First-principles data

- WCoNiSi6 [P3m1]: MACE-MPA-0 (machine-learned potential) G_VRH 41.59 GPa, Hill-averaged Young's modulus 114.7 GPa, elastic stiffness coefficient c11 188.0 GPa, elastic stiffness coefficient c12 129.2 GPa, elastic stiffness coefficient c13 140.7 GPa, elastic stiffness coefficient c33 252.0 GPa
- SiSn [P63/mmc]: PET-OMAD-S (machine-learned potential) G_VRH 23.45 GPa, Hill-averaged Young's modulus 62.99 GPa, total-energy difference E − E_Pmm2 189.5 meV per atom, Poisson's ratio (Hill) 0.343, speed of sound (longitudinal, polycrystalline) 4.225 km/s, v_t (polycrystal) 2.064 km/s